Calculated properties

| crystal | symmetry | case | method | remark | result |
|---|---|---|---|---|---|
| Nb5Re3 | Im-3m | interstitial O | revTPSS | in a cell of 16 atoms | binding energy of a single interstitial O atom 1.37 eV; effective volume of one added oxygen atom 9.0 Å3 |
| MnCr$_2$O$_5$ | Cmcm | - | r2SCAN+rVV10 | - | volumetric mass density 4.76 g cm⁻³; E$_{hull}$ (compound itself excluded from the hull) 80 meV/atom; cohesive energy 5.40 eV atom⁻¹ |
| Sr$_3$Be$_2$ZnSi$_3$ (021) | Cmcm | - | DFT (r2SCAN) | - | specific surface energy 1.06 J/m2 |
| Ba$_3$Cu$_4$P$_2$ (11$\bar{2}$6) | P$\bar{3}$m1 | - | r2SCAN+rVV10 | - | electron work function 2.57 eV |
| LaRhAl$_2$ | Cmcm | - | DFT (r2SCAN) | - | compression modulus 80 GPa |
| Ca$_3$CrO$_5$ | P4/nmm | - | r2SCAN+U | - | compression modulus 107 GPa |
| LiAl$_7$Ta$_{16}$O$_{48}$ | Fmmm | - | DFT (r2SCAN) | - | heat of formation -3.06 eV atom⁻¹ |
| iron diboride | Pmma | - | DFT (r2SCAN) | - | compression modulus 224 GPa |
| KGaSe$_2$ (111) | C2/c | - | r2SCAN+rVV10 | - | specific surface energy 0.43 J/m2 |
| Sr$_4$PtO$_6$ | R$\bar{3}$c | Ag substituting for Sr ($\mathrm{Ag_{Sr}}$) | the study of a defect (r2SCAN, against HSE06's band edges) | - | defect formation enthalpy at mid-gap E$_F$ under the growth conditions most favourable to the defect -0.29 eV |
| RbAgTe | P4/nmm | - | HSE06+D3 | - | calculated minimum direct band gap 1.76 eV; calculated electronic band gap E$_g$ with SOC included 1.48 eV; volumetric mass density 5.87 g cm⁻³; E$_{hull}$ (compound itself excluded from the hull) 9 meV/atom |
| Y2Th4SnSe12 | P-1 | - | r2SCAN+rVV10 | - | heat of formation -1.85 eV atom⁻¹ |
| RhMo$_2$O$_6$ | P4$_2$/mnm | - | DFT (r2SCAN) | - | atomic volume 10.9 Å³/atom |
| ordered Hf$_{0.875}$Ti$_{0.125}$O$_2$ | P1 | - | DFT (r2SCAN) | - | total magnetic moment per atom 0.00 Bohr magnetons per atom |
| BeAl2SiN4 | Pna21 | - | hybrid DFT (HSE06) | - | calculated E$_{gap}$ 6.42 eV |
| Zn$_5$Ga$_{16}$Sn$_3$SbAs$_{23}$ (100) | P1 | slab: large | DFT (r2SCAN) | - | adsorption energy E$_{ads}$ of H at the r2SCAN level -0.94 eV; adsorption energy E$_{ads}$ of O at the r2SCAN level 0.59 eV; r²SCAN adsorption energy difference ΔE_H* − ΔE_O* -1.53 eV |
| AgInSi2O6 | C2/c | - | DFT (r2SCAN) | - | heat of formation -2.29 eV atom⁻¹ |
| Sc$_5$InN$_5$ | P4/mmm | - | DFT (r2SCAN) | - | weighted surface energy of the Wulff shape 0.53 J/m2; area fraction of the dominant facet family in the Wulff shape 71 %; flatness of the Wulff construction 5.24; elongation of the equilibrium morphology 1; ECS sphericity 0.59; E$_{form}$ (5 nm NP) -1.780 eV atom⁻¹ |
| WRe5Ga6Si6 | Pmm2 | - | DFT (r2SCAN) | - | volumetric mass density 11.45 g cm⁻³; E$_{hull}$ (compound itself excluded from the hull) 25 meV/atom; cohesive energy 5.32 eV atom⁻¹; density of states at the Fermi energy 0.12 per eV per atom |
| ZnTaNbO$_6$ | P2$_1$2$_1$2 | - | DFT (r2SCAN) | - | volumetric mass density 7.06 g cm⁻³; E$_{hull}$ (compound itself excluded from the hull) 0 meV/atom; cohesive energy 6.38 eV atom⁻¹ |
| SiBAsO6 | C2 | - | DFT (r2SCAN) | - | volumetric mass density 3.15 g cm⁻³; E$_{hull}$ (compound itself excluded from the hull) 30 meV/atom; cohesive energy 5.57 eV atom⁻¹ |
| Ti$_{11}$IrO$_{24}$ (30$\bar{1}$) | C2 | on: cation | r2SCAN+U | - | adsorption energy of atomic oxygen on a metal or metalloid cation 1.28 eV |
| Rh$_7$Sn (331) | Fm$\bar{3}$m | - | DFT (r2SCAN) | - | specific surface energy 2.15 J/m2 |
| Fe6Si2P | P-62m | - | DFT (r2SCAN) | - | largest atomic magnetic moment 2.46 μ_B; μ_0M_s 1.38 T; abs(P(E$_F$)) 63 %; FM stabilisation energy against the most favourable competing order 63 meV per magnetic atom |